Simulation summary

Compound	Space group	System	Method	Remark	Result
trigonal ordered HfS$_{0.75}$SeTe$_{0.25}$	P3m1, No. 156	-	optB88-vdW	doubtful: it includes the strain energy of another functional's geometry	formation enthalpy -1.46 eV atom⁻¹
VRh$_5$	-	(010) slab, roughly 11 Å in thickness, outermost Rh sites occupied by Pd	DFT (PBEsol)	-	workfunction 4.81 eV
rhombohedral neptunyl fluoride	R$\bar{3}$m, No. 166	2D form, N = 2 layers	HSE06+D3(BJ)	-	net magnetization 0.20 μ_B/atom
hexagonal Y$_3$RhPd$_2$Sn$_3$	P$\bar{6}$2m, No. 189	-	HSE06 hybrid DFT	doubtful: it includes the strain energy of another functional's geometry	formation enthalpy -1.13 eV atom⁻¹
triclinic C$_{16}$N$_8$H$_{48}$Br$_3$Cl	P1, No. 1	-	r2SCAN meta-GGA	-	ρ 1.516 g/cm3; ⟨d$_{NN}$⟩ 1.138 Å; a-axis length 5.980 Å; b lattice parameter 9.333 Å; c 12.51 Å; average distance between Br and its 3 nearest neighbours 2.390 Å
ZrTaSi	-	(001) slab, roughly 7 angstroms thick, using the ordered phase's crystallographic axes, outermost zirconium atoms replaced by titanium	DFT (PBEsol)	-	average DOS within approximately ±0.2 eV of the Fermi level 0.771 states/eV per atom
hexagonal Au$_2$Zn$_3$Sn$_2$	P6$_3$/mmc, No. 194	Cd substitutional on Au (11-fold site), site fraction 1/12	DFT (PBEsol)	-	average DOS within approximately ±0.4 eV of the Fermi level 0.327 states/eV per atom
cubic Ag$_4$TeO$_4$S	P2$_1$3, No. 198	P substitutional on S, site fraction 1/4	r2SCAN+rVV10	-	energy of substitution -1.94 eV